First-principles data

[r²SCAN] GaAs in F-43m, Zn on Ga's site at the As core of the Lomer edge dislocation, Burgers vector 1/2⟨110⟩, line along ⟨110⟩, glide plane (001), core structure: 5/7 ring, one defect per 16.0 Å of line (remark: this method missed its lab check in Si; includes the potential of a charged line, which depends on the cell; the crystal between the cell's cores is strongly sheared): defect–dislocation binding energy at EF = EV + 0.24 eV, positive for attraction = 0.71 eV, defect–dislocation binding energy at EF = EV + 0.37 eV, positive for attraction = 0.71 eV